Simulation summary

HSE06 run on cobalt (Co), (0001) surface slab, t ≈ 10 Å, outermost Co atoms replaced with Fe finished: calculated electronic band gap = 0.00 eV
HSE06 run on Pd5Ag4 (space group I4/mmm), (100) surface plane, film thickness 12.6 Å finished: calculated electronic band gap = 0.00 eV
PBEsol run on Ta8Cr (space group I4/mmm), (110) surface plane, film thickness 6.9 Å finished: calculated electronic band gap = 0.00 eV
N12 run on Co4Cu (space group R-3m) finished: calculated electronic band gap = 0.00 eV
WC run on CsRb3Pd2H8 (space group P-4) finished: calculated electronic band gap = 3.12 eV
HISS run on BeZnTe2, (010) surface slab, approximately 8 Å in thickness, {11-20}-oriented with respect to the parent hexagonal axes finished: calculated electronic band gap = 3.34 eV
HSE06+D3 run on Nb2Mo2O11 (space group R-3m), freestanding sheet, N = 2 layers finished: calculated electronic band gap = 3.67 eV
r2SCAN+SOC run on Ag8Cu (space group R-3), (0001) surface plane, film thickness 13.8 Å finished: calculated electronic band gap = 0.00 eV
r2SCAN+D3(BJ)-ATM run on Cs2IrClBr5 (space group I4mm) finished: calculated electronic band gap = 0.00 eV
r2SCAN run on Tl4ZrTe4 (space group C2/m), (110) surface plane, film thickness 8.1 Å finished: calculated electronic band gap = 1.13 eV
N12 run on SrMg2Ir2 (space group I4/mmm), (100) surface plane, film thickness 13.1 Å finished: calculated electronic band gap = 0.00 eV
PBEsol+SOC run on L12 Fe3Ge finished: calculated electronic band gap = 0.00 eV
r2SCAN run on Y2RhGa3, (10-10) film, about 14 Å thick (on the ordered crystal's own axes), with In for the outermost Ga finished: calculated electronic band gap = 0.00 eV
HSE06 run on LaOBr, (101) film, about 14 Å thick, with Bi for the outermost La finished: calculated electronic band gap = 3.47 eV
HISS run on LaRh2CoGa4 (space group R-3m) finished: calculated electronic band gap = 0.00 eV
HISS run on TiCoNiCu, (110) surface slab, t ≈ 8 Å, outermost Cu atoms replaced with Al finished: calculated electronic band gap = 0.00 eV
r2SCAN run on kullerudite (nickel diselenide), (100) surface plane, film thickness 12.1 Å finished: calculated electronic band gap = 0.00 eV
PBEsol+SOC run on Fe9PtPd2 (space group P-3m1), (0001) surface, 6.4 Å film finished: calculated electronic band gap = 0.00 eV
r2SCAN+rVV10 run on TaMoNiAl (space group F-43m), (110) surface plane, film thickness 8.7 Å finished: calculated electronic band gap = 0.00 eV
LDA (VWN) run on LaBi3 (space group I4/mmm), (100) surface plane, film thickness 11.8 Å finished: calculated electronic band gap = 0.00 eV
rVV10 run on InBiS (space group C2/m), freestanding sheet, N = 3 layers finished: calculated electronic band gap = 0.44 eV
r2SCAN run on MgIn6Sn2 (space group P-3m1), (0001) surface plane, film thickness 9.9 Å finished: calculated electronic band gap = 0.00 eV
HSE06 run on TiWP2 (space group P-3m1), (10-10) surface plane, film thickness 11.0 Å finished: calculated electronic band gap = 0.00 eV
vdW-DF2 run on TiVO4 (space group Pmma), (110) surface plane, film thickness 7.9 Å finished: calculated electronic band gap = 0.00 eV